1. Sr2InGaO5 (space group Cmc21): DFT-r2SCAN average partial charge on strontium by Bader partitioning 1.59 e, average partial charge on indium by Bader partitioning 1.88 e, average partial charge on gallium by Bader partitioning 1.87 e, average partial charge on oxygen by Bader partitioning -1.38 e
2. Ba2IrSi (space group P-3m1): DFT-r2SCAN bare conduction-electron plasma energy Ep 3.35 eV, lowest unscreened intraband plasma energy over electric-field directions 1.83 eV, lowest-energy plasmon 8.89 eV, total solar absorptance of an opaque surface 58 %, fraction of daylight transmitted by a 10-nm-thick film 38 %, width of the hyperbolic frequency range 0.20 eV
3. C8H9CuN5O3S (space group P-1): r2SCAN+rVV10 shifted to the HSE06 gap computed energy difference ΔE (absorption onset minus band gap) 0.32 eV, direct absorption edge (α = 10 μm⁻¹) 3.40 eV, absorption coefficient at 589 nm from direct transitions 0.00 per μm, ideal solar conversion efficiency of a 0.5 micron thick PV cell without phonon-assisted absorption 10.3 %
4. K3Ca2UTe6 (space group C2/m): r2SCAN+rVV10 maximum integrated spin magnetization within an atomic sphere 1.70 Bohr magnetons